Calculated properties

OH-terminated amorphous SiO2 (4.1 OH nm⁻²), reaction O-H* + SiH3Cl → O-SiH2Cl* + H2, lateral cell area: 1.45 nm² / ωB97M-V//r²SCAN+rVV10 with a CCSD(T) cluster correction (remark: r2SCAN+rVV10 missed its lab check on barriers; one patch of a glass that a learned potential made; the slab has a lower form) / ETS relative to the separated reactants: 0.82 eV
clean Ru(0001) surface, reaction Hf(NEtMe)4 → C12H31HfN4* + H* (by C-H scission; Hf(NEtMe)4 = tetrakis(ethylmethylamido)hafnium) at a full inhibitor layer of ethanol (bound by EtOH → C2H5O* + ½ H2; 5.7 per nm²), less one molecule per cell,, lateral cell area: 1.57 nm² / r²SCAN+rVV10 (remark: not checked against measurements) / ETS relative to the separated reactants: 0.17 eV / barrier height measured from the adsorbed state: 0.96 eV / change in transition-state energy due to the inhibitor (inhibited − uninhibited, most favorable site on each): 3.63 eV / E(adsorbed products) − E(separated reactants): -0.70 eV
clean W(110) surface, reaction [CH2O]* + Mo(NtBu)2(NMe2)2 → NMe2* + [CH2O]Mo(NtBu)2(NMe2)* (Mo(NtBu)2(NMe2)2 = bis(tert-butylimido)bis(dimethylamido)molybdenum) at a full inhibitor layer of trimethoxy(propyl)silane (bound by Si(nPr)(OMe)3 → SiC5H13O2* + CH2O* + ½ H2; 2.0 per nm²), lateral cell area: 1.48 nm² / optB88-vdW//r²SCAN+rVV10 (remark: not checked against measurements; an unconfirmed saddle) / ETS relative to the separated reactants: 1.43 eV / barrier height measured from the adsorbed state: 2.60 eV
clean Cu(111) surface, reaction C4H9S* + H2O → BuSH + OH* at a full inhibitor layer of butanethiol (bound by BuSH → C4H9S* + ½ H2; 6.1 per nm²), lateral cell area: 1.48 nm² / optB88-vdW//r²SCAN+rVV10 (remark: r2SCAN+rVV10 missed its lab check on layers' densities and losses; a higher saddle may lie on the way) / ETS relative to the separated reactants: 0.87 eV / maximum barrier from a local minimum on the reaction path: 0.72 eV
amorphous Si3N4 with 4.3 NH2 and 4.3 NH per nm², reaction N-[C4H8O]* + Ru(EtCp)2 → N-Ru(EtCp)* + [C4H8O]EtCp* (Ru(EtCp)2 = bis(ethylcyclopentadienyl)ruthenium) at a full inhibitor layer of butanal (bound by butanal → C4H8O*; 0.9 per nm²), 1.16 nm² cell / HSE06-D3(BJ)//r²SCAN+rVV10 (remark: not checked against measurements; a structure isn't fully relaxed; from a constrained structure, not a true saddle; its edge-sharing tetrahedra may be unusually reactive; one patch of a glass that a learned potential made; the slab has a lower form) / ETS relative to the separated reactants: 5.18 eV / barrier height measured from the adsorbed state: 6.36 eV
bare Mo(110), reaction Mo(CO)6 → Mo(CO)5* + CO* at a full inhibitor layer of pyridine (bound by pyridine → C5H4N* + ½ H2; 4.6 per nm²), less one molecule per cell,, 1.54 nm² cell / r²SCAN+rVV10 (remark: not checked against measurements; the top may be a constrained point on the way into the layer) / ETS relative to the separated reactants: -0.55 eV / change in transition-state energy due to the inhibitor (inhibited − uninhibited, most favorable site on each): 4.76 eV
OH-terminated amorphous HfO2 (6.7 OH nm⁻²), reaction [C4H9S]* + Hf(OtBu)4 → OtBu* + [C4H9S]Hf(OtBu)3 (Hf(OtBu)4 = tetrakis(tert-butoxo)hafnium) at a full inhibitor layer of butanethiol (bound by BuSH + OH* → C4H9S* + H2O; 3.3 per nm²), lateral cell area: 1.19 nm² / optB88-vdW//r²SCAN+rVV10 (remark: not checked against measurements; from a constrained structure, not a true saddle; one patch of a glass that a learned potential made) / ETS relative to the separated reactants: 0.45 eV
hydroxylated m-ZrO2(-111) surface (4.5 bridging OH/nm²), reaction MoCl5 → MoCl4* + Cl* at a full inhibitor layer of (dimethylamino)trimethylsilane (bound by SiMe3(NMe2) + H* → SiC3H9* + C2H7N; 3.0 per nm²), less one molecule per cell,, lateral cell area: 1.33 nm² / optB88-vdW//r²SCAN+rVV10 (remark: not checked against measurements) / ETS relative to the separated reactants: -1.48 eV / barrier height measured from the adsorbed state: 0.50 eV / change in transition-state energy due to the inhibitor (inhibited − uninhibited, most favorable site on each): 1.25 eV